{"formula": "Si(001)-(2×1):Cl surface, apart from the reacting sites", "case": "reaction GeH3CH3(g) → GeH2CH3* + H* (dissociative adsorption) at the two atoms of one dimer (bare Si and bare Si), A = 2.36 nm² per surface cell", "xc": "HSE06-D3(BJ)//r²SCAN+rVV10 with a CCSD(T) cluster correction", "remark": "r2SCAN+rVV10 missed its lab check on barriers", "activation barrier relative to the adsorbed state [eV]": 0.38, "ΔE‡ measured from the infinitely separated reactants [eV]": -0.42, "reverse activation barrier E_a(rev) [eV]": 2.27}
{"formula": "amorphous SiO2 surface with an OH density of 4.1 nm⁻²", "case": "reaction O-H* + Ru(PhEt)(Et-chd) → O-Ru(PhEt)(Et-chd·H)* (Ru(PhEt)(Et-chd) = (1-ethyl-1,4-cyclohexadiene)(ethylbenzene)ruthenium) at a full inhibitor layer of trimethoxy(propyl)silane (bound by Si(nPr)(OMe)3 + H* → SiC5H13O2* + CH4O; 2.8 per nm²), A = 1.45 nm² per cell", "xc": "r²SCAN+rVV10", "remark": "not checked against measurements; a structure isn't fully relaxed; crowded by its periodic images; from a constrained structure, not a true saddle; one patch of a glass that a learned potential made; the slab has a lower form", "activation energy from the adsorbed state [eV]": 6.01}
{"formula": "clean W(110)", "case": "reaction MoO2(acac)2 → C10H13MoO6* + H* (by C-H scission; MoO2(acac)2 = bis(acetylacetonato)dioxomolybdenum), A = 1.48 nm² per cell", "xc": "optB88-vdW//r²SCAN+rVV10", "remark": "r2SCAN+rVV10 missed its lab check on barriers; other bonds change too; the adsorbed molecule has a nearly broken bond", "activation energy from the adsorbed state [eV]": 0.06}
{"formula": "amorphous-state HfF4", "case": "ligand transfer F* + SiCl2(CH3)2 → Cl* + SiFCl(CH3)2, which hands Cl to a top Hf atom (originally bonded to 6 F), surface area of 1.39 nm² per cell", "xc": "HSE06-D3(BJ)//r²SCAN+rVV10", "remark": "r2SCAN+rVV10 missed its lab check on barriers; one site of one small amorphous model", "activation barrier relative to the adsorbed state [eV]": 0.67, "relative energy of the transition state, with the separated reactants as zero [eV]": -0.13, "backward barrier from the adsorbed product state [eV]": 0.85, "overall energy barrier, desorption included (largest energy rise from any state to any later state) [eV]": 0.70}